* bare alpha-Al2O3 (0001), surface Al atom (bonded to 3 O, and to Cl of the adsorbate; 0.3 Å above the adsorbate-free surface's top heavy atom) beside reacted SiCl4 (split into Cl3Si (on Al and O) and Cl (on Al)), coverage 0.73 per nm²: r²SCAN ΔSCF on r²SCAN+rVV10 geometries (remark: its lab check passed, but had no case like this; other products may be lower) ΔBE(Al 2p3/2) vs. the substrate peak 0.23 eV, initial-state contribution to the Al 2p3/2 core-level shift relative to the substrate peak -0.08 eV, screening component of the substrate-referenced aluminum 2p3/2 binding-energy shift 0.31 eV
* (Ga,Sc):Hf0.5Zr0.5O2, tetragonal P42/nmc, 6.25% Ga plus 6.25% Sc cation-site substitution with compensating vacancies on 3.12% of O sites, stress-free, one quasi-random Hf14Zr14Ga2Sc2O62 cell: r²SCAN+rVV10 (remark: this method missed its lab check; a more distorted form of the stress-free polar phase is lower) energy referenced to the polar Pca21 structure -21.3 meV per formula unit
* NbAl3 (space group I4/mmm, no. 139), random distribution of Nb on the Al sublattice, D022 structure, 6.2 per 100 lattice sites, or 8% of the Al sites: r²SCAN on PBEsol geometries g(E_F), electronic density of states per atom at the Fermi level 0.29 states/(eV atom)
* clean, distorted cubic TaN(100) surface, Cl atom (bonded to Hf, and to Ta of the surface; one of 4 alike) of intact adsorbed HfCl4, coverage 0.65 per nm²: r²SCAN ΔSCF on r²SCAN+rVV10 geometries (remark: its lab check passed, but had no case like this; the thin slab distorts; the surface is metastable, as it has a lower form; the slab is probably too thin, so it may be 0.4 eV off) Cl 2p3/2 binding energy (referenced to the Fermi level, calibrated to one measured line) 199.91 eV